* NiTaV (Amm2), (311) facet, ISPIN = 1: r²SCAN specific surface energy 2.93 J/m2
* Cr2Ga (I4/mmm), (001) facet: r²SCAN specific surface energy 1.72 J/m2
* BrCu4S3 (Pmn21), (110) facet: r²SCAN specific surface energy 0.38 J/m2
* Pb8Te (I4/mmm), (210) surface: r²SCAN specific surface energy 0.27 J/m2
* D022-Ga3Ti, (110) facet: r²SCAN specific surface energy 1.45 J/m2
* orthorhombic LaO3Sc, (001) facet: r²SCAN specific surface energy 1.31 J/m2
* B2Ca3Ni7 (R-3m), (10-14) facet, ISPIN = 1: r²SCAN specific surface energy 1.48 J/m2
* O5Te2 (P21), (001) facet: r²SCAN specific surface energy 0.54 J/m2
* Mn3Pt (P63/mmc), (20-21) facet: r²SCAN specific surface energy 1.76 J/m2
* O6SnTi2 (Pbcn), (310) facet: r²SCAN+U+rVV10 specific surface energy 1.49 J/m2
* CdP2Si (I-42d), (103) facet: r²SCAN+rVV10 specific surface energy 1.08 J/m2
* ordered HgSe0.25S0.75 (Pmn21), (110) facet: r²SCAN+rVV10 specific surface energy 0.27 J/m2
* Cu2RbS3 (C2/m), (110) facet: r²SCAN specific surface energy 0.05 J/m2
* L12 Pt3V, (110) facet: r²SCAN specific surface energy 2.32 J/m2
* GeHgS (P21/m), (101) facet: r²SCAN+rVV10 specific surface energy 0.29 J/m2
* Al2Au7Zn (I4/mmm), (112) facet: r²SCAN specific surface energy 0.83 J/m2
* Ba2O3Rb2 (C2/m), (31-1) facet: r²SCAN specific surface energy 0.27 J/m2
* C3Ga2Zr5 (R-3m), (01-12) facet: r²SCAN specific surface energy 1.80 J/m2
* Al3FeNb2 (P63/mmc), (10-11) facet: r²SCAN specific surface energy 2.27 J/m2
* Li2BiSe3 (P-1), (111) surface: r²SCAN (remark: perhaps lowered by a distortion) specific surface energy 0.28 J/m2
* EuMnO3 (Pnma), (121) surface: r²SCAN specific surface energy 1.21 J/m2
* Mg2O8Te3 (C2/c), (110) facet: r²SCAN specific surface energy 0.47 J/m2
* Cu2GeSSe2 (Cmc21), (010) facet: r²SCAN specific surface energy 0.31 J/m2
* B2Fe5Ni3Y2 (P6mm), (10-11) facet: r²SCAN specific surface energy 2.22 J/m2
* Te4Ti5 (I4/m), (110) facet: r²SCAN+rVV10 specific surface energy 0.60 J/m2
* L10 GaMn (P4/mmm), (110) facet: r²SCAN specific surface energy 1.31 J/m2
* Ti2GaC MAX phase (P63/mmc), (10-10) surface: r²SCAN specific surface energy 2.01 J/m2
* AlCoGa4 (I4/mcm), (211) facet, ISPIN = 1: r²SCAN specific surface energy 1.06 J/m2
* Ti3NbIn2C2 (P3m1), (10-11) surface: r²SCAN specific surface energy 2.04 J/m2
* AsMgNdO (P4/nmm), (103) facet: r²SCAN+rVV10 (remark: may be polar) specific surface energy 1.12 J/m2
* TaFeAs (Pnma), (013) surface: r²SCAN specific surface energy 1.48 J/m2
* La12Ni6Ga (Im-3), (100) surface, no spin: r²SCAN specific surface energy 0.85 J/m2